Computed values

According to GGA-PBEsol, Ruddlesden–Popper Ba₃Zr₂O₇ ([110]–[001] shear strain: +3%) has a mean electron effective mass of 0.51 m_e.

At the r²SCAN level, Ba2MgGe2O7 [P-421m] shows a mean electron effective mass of 0.42 m_e.

According to GGA-PBEsol, Al₄Sb₃As [P4̄3m, No. 215] has a mean electron effective mass of 0.17 m_e.

At the GGA-PBE level, CdZn₄Se₅ [R3m, No. 160] shows a mean electron effective mass of 0.08 m_e.

At the GGA-PBEsol level, Sr2HfSiO6 [P4/mmm] (at 5 GPa) (remark: doubtful) shows a mean electron effective mass of 0.47 m_e.

At the mBJ level, CdZnAl4O8 [F-43m] (at 20 GPa) shows a mean electron effective mass of 0.43 m_e.

According to GGA-PBE, K2BrI [P4/mmm] has a mean electron effective mass of 0.33 m_e.

According to DFT-LDA, GeSc4Te7 [P-3m1] has a mean electron effective mass of 0.67 m_e.

According to GGA-PBE, MgZnSe₂ [R3m, No. 160] has a mean electron effective mass of 0.13 m_e.

At the PBE+D4 level, SrZnNF [P4/nmm, No. 129] shows a mean electron effective mass of 0.28 m_e.

According to r²SCAN, delafossite AgTaN2 [R-3m] (+1% biaxial strain in the (11-20) plane) has a mean electron effective mass of 0.36 m_e.

According to GGA-PBE, Zn₄Sn₂SiGeO₁₂ [R3, No. 146] (5 GPa) has a mean electron effective mass of 0.22 m_e.

At the DFT-LDA level, GeBiSbTe4 [R3m] (remark: doubtful: the gap is so narrow that the bands may be inverted) shows a mean electron effective mass of 0.12 m_e.

According to GGA-PBEsol, TiZrGe₂O₈ [I4̄m2, No. 119] (remark: doubtful) has a mean electron effective mass of 3.20 m_e.

At the GGA-PBEsol level, Hf₂ZrSi₃N₈ [P1, No. 1] shows a mean electron effective mass of 1.05 m_e.

According to r²SCAN, Al₈AsPSb₆ [Amm2, No. 38] ([001]–[100] shear strain: +3.6%) has a mean electron effective mass of 0.23 m_e.

According to DFT-LDA, B3Sb2As [Imm2] (-1.5% biaxial strain in the (001) plane) has a mean electron effective mass of 0.29 m_e.

According to r²SCAN, TiSiO4 [P21] (remark: doubtful) has a mean electron effective mass of 2.94 m_e.

At the GGA-PBEsol level, rubidium hexafluoronickelate(IV) (Rb₂NiF₆) [Fm3̄m, No. 225] shows a mean electron effective mass of 3.78 m_e.

According to r²SCAN, TiGeSi2O8 [Immm] (+2% biaxial strain in the (100) plane) (remark: doubtful) has a mean electron effective mass of 1.13 m_e.

At the GGA-PBE level, 8H-carborundum (+0.75% (0001) biaxial strain) shows a mean electron effective mass of 0.39 m_e. Experiment gives unstrained SiC (α, P63mc) an electron mass of 0.6 m_e (averaged effective mass).

At the optB88-vdW level, Al3Sb2As [I-4m2] shows a mean electron effective mass of 0.10 m_e.

At the GGA-PBE level, PbSrTi₂O₆ [I4̄2m, No. 121] (remark: doubtful) shows a mean electron effective mass of 0.66 m_e.

At the r²SCAN level, CuBiO2 [Immm] shows a mean electron effective mass of 0.38 m_e.

At the r2SCAN+D3(BJ) level, Al₄Se₃S [P3m1, No. 156] shows a mean electron effective mass of 0.55 m_e.

According to GLLB-SC, Ga₃PAsSb [Imm2, No. 44] (+2.4% [001] uniaxial strain) has a mean electron effective mass of 0.05 m_e.

At the DFT-LDA level, HfZr3O8 [P-4m2] shows a mean electron effective mass of 0.78 m_e.

At the GGA-PBEsol level, InGaC₃N₆ [R3c, No. 161] shows a mean electron effective mass of 0.89 m_e.

At the GGA-PBE level, In3AlO6 [R3] (+1.5% shear strain between [11-20] and [0001]) shows a mean electron effective mass of 0.19 m_e.

According to GGA-PBEsol, Cu2InAlTe4 [I-4] (-1.2% uniaxial strain along [110]) has a mean electron effective mass of 0.06 m_e.

At the GGA-PBEsol level, Sn₂WSiO₈ [R3m, No. 160] (2 GPa) shows a mean electron effective mass of 0.69 m_e.

At the GGA-PBEsol level, YAl₇N₈ [Cmmm, No. 65] (remark: doubtful) shows a mean electron effective mass of 0.40 m_e.